[transition-state theory on optB88-vdW//r²SCAN+rVV10] a-HfO2 slab with 6.7 surface OH per nm², reaction [C2H3O2]* + Hf(OtBu)4 → OtBu* + [C2H3O2]Hf(OtBu)3* (Hf(OtBu)4 = tetrakis(tert-butoxo)hafnium) at a full inhibitor layer of acetic acid (bound by AcOH + OH* → C2H3O2* + H2O; 6.7 per nm²), less one molecule per cell,, 1.19 nm² cell, gas at 10 Pa (remark: not checked against measurements; crowded by its periodic images; from a constrained structure, not a true saddle; one patch of a glass that a learned potential made; other bonds change too; with estimated vibrations): log k (base 10, k in s⁻¹) for the surface reaction from the adsorbed state at 250 °C = -4.7
[r2SCAN] low-density a-InGaZnO4 (ρ = 5.53 g/cm³), Zn atom (bonded to 3 O and 1 H; to 4 O without the defect; 1.77 Å from the defect) at an O vacancy holding one H (charge +1; as H on metal; the missing O was bonded to 1 In, 1 Ga and 2 Zn; nearest metals Ga at 1.9 Å, Zn at 2.0 Å, In at 2.3 Å, Zn at 2.6 Å and Ga at 3.5 Å) (remark: such values missed their lab check; a learned potential made the glass): ⁶⁷Zn quadrupolar coupling constant C_Q = 19.9 MHz, quadrupole asymmetry parameter η = 0.53
[LC-ωPBE-D3(BJ)/SMD//B3LYP-D4 with no outer waters] aqueous half-reaction [CuO(H2O)4]⁺ + H2O + H⁺ + e⁻ ⇌ [Cu(OH)(H2O)5]⁺ (remark: the same calculation in ωB97M-V/SMD missed its lab check; the method's mean absolute error on like measurements is 0.44 V): standard reduction potential vs. SHE = 2.29 V
[transition-state theory on rev-vdW-DF2//r²SCAN+rVV10] amorphous Si3N4 with 4.3 NH2 and 4.3 NH per nm², reaction N-H* + Hf(MeCp)2Me2 → N-Hf(MeCp)2Me* + CH4 (Hf(MeCp)2Me2 = dimethylbis(methylcyclopentadienyl)hafnium) at a full inhibitor layer of acetic acid (bound by AcOH + NH2* → C2H3O2* + NH3; 4.3 per nm²), 1.16 nm² cell, gas at 10 Pa (remark: not checked against measurements; a spectator ligand has slipped on or left its metal; its edge-sharing tetrahedra may be unusually reactive; one patch of a glass that a learned potential made; the slab has a lower form; with estimated vibrations): log₁₀ of the net reaction rate per surface site (s⁻¹) at 150 °C, side reactions ignored = -25.9, log₁₀ of the net reaction rate per surface site (s⁻¹) at 250 °C, side reactions ignored = -21.5, log₁₀ of the net reaction rate per surface site (s⁻¹) at 350 °C, side reactions ignored = -18.6
[LDA] Gd-substituted GaN in the layered hexagonal phase, kept flat, with Gd at 50% cation-site occupancy, stress-free, one quasi-random Ga24Gd24N48 cell (remark: not checked against measurements): relative energy with respect to the wurtzite phase = 157.6 meV per formula unit
[r2SCAN] Mo (Im-3m, cubic), interstitial hydrogen atom (remark: not checked against measurements): site energy of H relative to its most favourable site, E_f − E_f,min = 0.00 eV
[r²SCAN+rVV10] Si2H6 adsorbed on a bare anatase TiO2(101) slab, coverage 0.86 per nm², intact (remark: at best metastable, as a reacted form is lower in r2SCAN+rVV10): ΔE_vac on adsorption = -0.36 eV
[rev-vdW-DF2] MoF adsorbed on Si-terminated t-MoSi2(112) (remark: some starts fell apart, so it may be short-lived): smallest bond length between Mo of the adsorbate and Si of the surface = 2.49 angstrom, nearest-neighbour distance from adsorbate Mo to surface Mo = 3.23 angstrom, molybdenum–fluorine bond length in the adsorbate = 1.89 angstrom
[r²SCAN+rVV10] clean Ru(0001), Mo atom (in C12H10Mo; bonded to 10 C, and to 2 Ru of the surface) of reacted Mo(C6H6)2 (split into C12H10Mo (on Ru) and 2 × H (on Ru)), coverage 0.99 per nm² (remark: other products may be lower): Mo-C bond length (min) = 2.23 angstrom, largest bonded Mo–C distance = 2.42 angstrom, shortest Mo(adsorbate)–Ru(surface) bond length = 2.62 angstrom, max. Mo-Ru bond length (adsorbate-substrate) = 3.02 angstrom, height along the surface normal, measured from the adsorbate-free slab's topmost heavy atom = 2.5 angstrom
[B3LYP-D4/C-PCM] the transition state in the aqueous cleavage of the Ge-Si bond of GeH3-SiH3 (a cluster model of SiGe) by HF2⁻, 3 further explicit waters, etchant at 1 mol/L, direct path with no adduct; at this point: Ge-F forms, Ge-Si breaks and H transfer: Ge–Si(leaving group) distance = 3.120 angstrom, abs(ν_imag) = 74 cm-1, interatomic distance r(Ge-F) for the developing bond = 1.885 angstrom, attack angle relative to the bond to the leaving group = 165 deg
[PBE0-D3(BJ)//ωB97X-D3(BJ)] the gas-phase dissociative ionization e⁻ + PbOF → PbF + O⁺ + 2 e⁻ (remark: not checked against measurements): thermochemical threshold Eth(0 K) = 16.53 eV
[rev-vdW-DF2//r²SCAN+rVV10] a-SiO2 slab with 4.1 surface OH per nm², reaction OH* + phenol → OPh* + H2O, 1.45 nm² cell (remark: r2SCAN+rVV10 missed its lab check on barriers; one patch of a glass that a learned potential made; the slab has a lower form): ETS relative to the separated reactants = 0.38 eV
[RPBE//rev-vdW-DF2] *CH2C(O)CH2O → *CH2C(O)CHO + *H over Cu(111): intrinsic activation energy of the surface step, from the adsorbed reactant = 0.97 eV
[ωB97M-V//ωB97X-D3(BJ)] unimolecular decomposition of the free SiH2FI cation to F + SiH2I⁺ (remark: not checked against measurements): D(0 K) = 4.31 eV
[non-spin-polarized r²SCAN+rVV10//rev-vdW-DF2] step NH* + O* → OH* + N* on the (111) facet of Rh (remark: the same calculation in rev-vdW-DF2 missed its lab check; these minima needn't be the lowest): ETS − E_min, with min the local minimum just before the transition state = 1.465 eV, reverse activation energy relative to the adjacent product-side local minimum = 1.036 eV
[binary-encounter-Bethe (BEB) theory on Hartree-Fock orbitals with an ωB97M-V threshold] gaseous SeCl(NEtMe), name: chloro(ethylmethylamido)selenium (remark: not checked against measurements): Maxwellian electron-impact ionization rate coefficient at Te = 2 eV = 5.3e-16 m³/s, Maxwellian electron-impact ionization rate coefficient at Te = 3 eV = 3.8e-15 m³/s, Maxwellian electron-impact ionization rate coefficient at Te = 5 eV = 2.4e-14 m³/s, Maxwellian electron-impact ionization rate coefficient at Te = 10 eV = 1.2e-13 m³/s
[RPBE ΔSCF on r²SCAN+rVV10 geometries] bare TiN (100) substrate, surface Ti atom (bonded to 5 N, and to 2 C of the adsorbate; 0.1 Å below the adsorbate-free surface's top heavy atom) beside intact adsorbed C2H4, coverage 0.86 per nm² (remark: its lab check passed, but had no case like this): Ti 2p3/2 chemical shift referenced to the substrate's own Ti 2p3/2 line = 0.05 eV
[rev-vdW-DF2] SiF2I/RuSi(110) (CsCl-type, Ru/Si-terminated) (remark: this method missed its lab check): formation energy relative to HF(g), SiH4(g), HI(g) and H2(g) = -4.92 eV
[HSE06 ΔSCF] Si(111) with an overlayer of Si3N4, Si atom (bonded to 1 H at 1.47 Å and 3 N at 1.69 to 1.79 Å; 1.7 Å from the defect's centre; 3.6 Å into the amorphous Si3N4 from the interface) at an N dangling bond (backed by three Si) (charge -1; 5.1 Å into the amorphous Si3N4 from the interface) in a stack (remark: atoms' shifts narrowly missed their lab check; one small model of the interface; the frozen core made Si's shifts 12% too large in test molecules): EB(Si 2p, with defect) − EB(Si 2p, same atom without defect) = -1.11 eV
[HSE06 on r²SCAN geometries] amorphous In-Ga-Zn oxide (In:Ga:Zn = 4:1:1), In atom (neighbours O at 2.15, 2.18, 2.19, 2.23, 2.23 and 2.32 Å; nearest metal Zn at 3.15 Å; 3.06 Å from the defect) at interstitial H (charge 0; as H on metal; nearest metals Zn at 2.0 Å, In at 2.2 Å, Zn at 2.6 Å, In at 2.8 Å and In at 3.1 Å) (remark: a learned potential made the glass; the structure isn't a minimum in HSE06; this form is never the stable one in HSE06): s-like net spin within the atom's PAW radius = -0.001 electrons, p-electron spin moment of the atom within its PAW sphere = -0.001 electrons, d-orbital spin population in the atom's PAW sphere = 0.000 electrons
[r2SCAN] wurtzite AlN with Y on 16.7% of the cation sites, (0001) film at -2% biaxial strain, one quasi-random Al40Y8N48 cell, uniform polarization reversal through the layered hexagonal structure (remark: the same calculation in r2SCAN+rVV10 missed its lab check; real films switch at far lower fields): Ec (intrinsic, max. path slope, forward) = 43.9 MV/cm, homogeneous-switching coercive field from the path's steepest slope, backward = 43.2 MV/cm
[ωB97M(2)//PBE0-D3(BJ)] gas-phase reaction CH3CH(CH3)NH2 → CH3CHCH2 + NH3 (remark: the same calculation in ωB97M-V missed its lab check on main-group barriers): enthalpy barrier at 298 K for one step = 288.9 kJ mol⁻¹
[r²SCAN-D4//ωB97X-D3(BJ)] product complex for the gas-phase silylation reaction WBr5 + Si2H6 → W(SiH3)Br4 + SiH3Br, doublet (remark: not checked against measurements; strong spin-orbit coupling is left out): relative enthalpy at 298 K (vs. separated reactants) = -21.9 kJ mol⁻¹
[rev-vdW-DF2] Cu_n cluster (n = 3) on a clean wurtzite ZnO(10-10) slab, unreacted with the surface (remark: the same calculation in r2SCAN+rVV10 missed its lab check): energy of the heaped or upright form less the flat-lying form = 0.38 eV